## Si(111), with one H on each top Si atom, etch step (*Si)GeBr3 + HF(g) → *SiH + GeBr3F(g) (HF breaking the last Ge-Si back bond), 1.15 nm² cell
r2SCAN+rVV10 results
interatomic Ge-F distance in the activated complex (bond made by the reaction): 1.98 Å
interatomic Si-H distance in the activated complex (bond made by the reaction): 1.71 Å
r(F-H) at the TS, bond broken: 1.34 Å
r(Ge-Si) at the TS, bond broken: 2.87 Å
lower-bound estimate of the imaginary harmonic frequency at the transition state: 969 cm⁻¹

## (100) germanium with a 2×1 dimer reconstruction and every dimer atom singly H-terminated, etch step (*Ge)2(*GeH)GeH + HF(g) + H2O(g) → (*Ge)2GeHF + *GeH2 + H2O(g) (HF breaking the Ge-Ge dimer bond, with H2O as the proton's relay), 1.28 nm² supercell
r2SCAN+rVV10 results
Ge-F distance at the transition state (a bond that the reaction forms): 2.01 Å
O-H distance at the transition state (a bond that the reaction forms): 1.23 Å
Ge-H distance at the transition state (a bond that the reaction forms): 2.58 Å
scissile F–H bond length in the transition structure: 1.12 Å
scissile O–H bond length in the transition structure: 0.98 Å
TS bond distance of the Ge–Ge bond cleaved in the reaction: 3.39 Å

## α-cristobalite SiO2(101) with 4.9 single silanols per nm², etch step (*O)3Ge(OH) + HF(g) → (*O)3GeF + H2O(g) (HF replacing OH; Ge in place of the reacting Si atom), 1.63 nm² cell
r2SCAN+rVV10 results
Ge-F distance at the transition state (a bond that the reaction forms): 2.05 Å
O-H distance at the transition state (a bond that the reaction forms): 1.19 Å
scissile F–H bond length in the transition structure: 1.17 Å
scissile Ge–O bond length in the transition structure: 1.89 Å
TS imag. freq. (lower limit): 648 cm⁻¹

## Si0.5Ge0.5(100)-(2×1) with one H per dimer atom, etch step (*Si)2GeF2 + HF(g) + H2O(g) → (*Si)GeF3 + *SiH + H2O(g) (HF breaking the Ge-Si back bond, with H2O as the proton's relay; once the site has reacted with 1 HF), initial bond lengths at one Ge site: Ge–F 1.74 and 1.76 Å, Ge–Si 2.39 and 2.39 Å, cell area 1.22 nm²
r2SCAN+rVV10 results
remark: one random arrangement of the alloy
interatomic Ge-F distance in the activated complex (bond made by the reaction): 1.78 Å
interatomic O-H distance in the activated complex (bond made by the reaction): 0.97 Å
interatomic Si-H distance in the activated complex (bond made by the reaction): 1.81 Å
r(F-H) at the TS, bond broken: 2.57 Å
r(O-H) at the TS, bond broken: 1.26 Å
r(Ge-Si) at the TS, bond broken: 2.84 Å